Computed values

compound; space group; system; functional; magnetic energy difference E_disordered − E_ordered [meV per spin]; local magnetic moment size in the magnetically disordered state relative to the ordered state [%]; pressure of the spin-disordered paramagnetic state relative to the magnetically ordered state [GPa]
MgNi2O3; Immm, #71; transition: Néel; r²SCAN; 64; 102; 0.9
Mn3GeN; I4/mcm, #140; transition: Curie; r²SCAN; 111; 99; 1.0
Cu6InO8; Fm-3m; transition: Curie; r²SCAN; 16; 101; 0.1